First-principles data

Calculations on RbInO2 [I-42d] with GGA-PBE yield a volume of 20.2 Å^3/atom.
Calculations on monoclinic Cr₂VO₆ [Cm, No. 8] with r2SCAN+U yield a net magnetic moment μ of 0.56 μB/atom.
With r2SCAN+U, we obtain for tetragonal Na₄NiOF₄ [P4/nmm, No. 129] a mass density of 3.58 g/cc and an energy relative to competing phases of 58 meV atom⁻¹.
Calculations on tetragonal Sr₂TaVO₆ [P4/mbm, No. 127] with r2SCAN+U yield an enthalpy of formation of -3.23 eV/atom.
With GGA-PBE, we obtain for tetragonal Ni₂ZrTe₂ [I4̄2d, No. 122] a volume of 21.8 Å^3/atom.
With r2SCAN+rVV10, we obtain for monoclinic LiVO3 [C2/c] an enthalpy of formation of -2.55 eV/atom.
Calculations on ZnFe3O6 [R3] with r2SCAN+U yield a largest atom-resolved magnetic moment of 3.91 μ_B, a spontaneous magnetization of 0.00 T and a FM stabilisation energy against the most favourable competing order of -144 meV per magnetic atom.
Calculations on tetragonal HgCdSe₂ [I4̄2d, No. 122] (spin polarisation off) with r2SCAN+rVV10 yield a mass density of 6.62 g/cc and a cohesive energy of the solid of 2.30 eV/atom.
Calculations on rhombohedral MgTiN₂ [R3̄m, No. 166] with r2SCAN meta-GGA yield an enthalpy of formation of -1.56 eV/atom.
With r2SCAN+rVV10, we obtain for ZrBrCl2 [Pmmn] an enthalpy of formation of -1.94 eV/atom.
With GGA-PBE, we obtain for cubic DyMg₇ [Fm3̄m, No. 225] (spin polarisation off) a volume of 24.8 Å^3/atom.
With r2SCAN meta-GGA, we obtain for orthorhombic NiBC₃N₃ [Imma, No. 74] a volume of 10.8 Å^3/atom.